- NiPt3 (space group P-6m2): r2SCAN avg. Bader vol. (Ni) 10.3 Å3, avg. Bader vol. (Pt) 15.8 Å3
- HfVRh6 (space group P4/mmm): r2SCAN avg. Bader vol. (Hf) 11.5 Å3, avg. Bader vol. (V) 9.3 Å3, avg. Bader vol. (Rh) 15.5 Å3
- MnPa2S6 (space group Pnnm): r²SCAN+rVV10 avg. Bader vol. (Mn) 11.2 Å3, avg. Bader vol. (Pa) 18.8 Å3, avg. Bader vol. (S) 28.8 Å3
- NbNi3Au2 (space group Cmmm): r2SCAN avg. Bader vol. (Nb) 12.4 Å3, avg. Bader vol. (Ni) 11.6 Å3, avg. Bader vol. (Au) 18.1 Å3
- Y2AgAl (space group Fm-3m): r2SCAN avg. Bader vol. (Y) 17.5 Å3, avg. Bader vol. (Ag) 29.3 Å3, avg. Bader vol. (Al) 32.2 Å3
- Na3U2NpS6 (space group C2/m): r2SCAN avg. Bader vol. (Na) 9.5 Å3, avg. Bader vol. (U) 21.3 Å3, avg. Bader vol. (Np) 21.2 Å3, avg. Bader vol. (S) 32.4 Å3
- Na5IO4Cl2 (space group Amm2): r2SCAN avg. Bader vol. (Na) 9.3 Å3, avg. Bader vol. (I) 22.4 Å3, avg. Bader vol. (Cl) 37.7 Å3, avg. Bader vol. (O) 19.5 Å3
- BaMg5As4 (space group P-3m1): r2SCAN avg. Bader vol. (Ba) 27.8 Å3, avg. Bader vol. (Mg) 6.9 Å3, avg. Bader vol. (As) 44.4 Å3
- LiCrSi2O6 (space group P21/c): r²SCAN+U avg. Bader vol. (Li) 3.3 Å3, avg. Bader vol. (Cr) 7.7 Å3, avg. Bader vol. (Si) 2.7 Å3, avg. Bader vol. (O) 14.1 Å3
- Heusler Pd2MnSb (space group Fm-3m): r2SCAN avg. Bader vol. (Pd) 17.8 Å3, avg. Bader vol. (Mn) 11.7 Å3, avg. Bader vol. (Sb) 19.4 Å3
- YP7 (space group P21/c): r2SCAN avg. Bader vol. (Y) 15.9 Å3, avg. Bader vol. (P) 19.7 Å3
- Ba2PtAu3Sn4 (space group P-4m2): r2SCAN avg. Bader vol. (Ba) 26.7 Å3, avg. Bader vol. (Pt) 26.9 Å3, avg. Bader vol. (Au) 27.9 Å3, avg. Bader vol. (Sn) 23.6 Å3
- V3Ni12Al (space group P4/mmm): r2SCAN avg. Bader vol. (V) 9.1 Å3, avg. Bader vol. (Ni) 11.9 Å3, avg. Bader vol. (Al) 5.2 Å3
- NaUBrCl4 (space group C2/m): r²SCAN+U avg. Bader vol. (Na) 10.1 Å3, avg. Bader vol. (U) 19.5 Å3, avg. Bader vol. (Br) 40.3 Å3, avg. Bader vol. (Cl) 36.5 Å3
- NpAmO3 (space group Pnma): r²SCAN+U avg. Bader vol. (Np) 16.7 Å3, avg. Bader vol. (Am) 20.3 Å3, avg. Bader vol. (O) 13.8 Å3
- Cu2NpIrO8 (space group Cmmm): r²SCAN+U avg. Bader vol. (Cu) 9.2 Å3, avg. Bader vol. (Np) 14.0 Å3, avg. Bader vol. (Ir) 10.8 Å3, avg. Bader vol. (O) 12.3 Å3